{"formula": "Cs4Sb2IBrCl10", "sg": "Cmmm", "case": "gap: HSE06, wavelength: 1550, thickness: 500", "xc": "r²SCAN with independent particles and HSE06's gap, at long wavelengths", "zero-frequency IPA refractive index n(0)": 2.23, "long-wavelength birefringence in the independent-particle approximation": 0.429}
{"formula": "MoAsO4", "sg": "Pna21", "case": "gap: HSE06, wavelength: 589, thickness: 500", "xc": "r²SCAN+U with independent particles and HSE06's gap, at long wavelengths", "zero-frequency IPA refractive index n(0)": 2.52, "long-wavelength birefringence in the independent-particle approximation": 0.448}
{"formula": "magnesium vanadium selenide (MgV2Se3)", "sg": "P63/mcm", "case": "gap: HSE06, wavelength: 589, thickness: 500", "xc": "r²SCAN+rVV10 with independent particles and HSE06's gap, at long wavelengths", "zero-frequency IPA refractive index n(0)": 2.62, "long-wavelength birefringence in the independent-particle approximation": 0.099}